First-principles data

We ran optB88-vdW on a (11-20) slab of TiTaC in P3m1, #156 (10.7 Å film) (remark: doubtful: it includes the strain energy of another functional's geometry) and found that its surface energy σ is 3.17 J/m².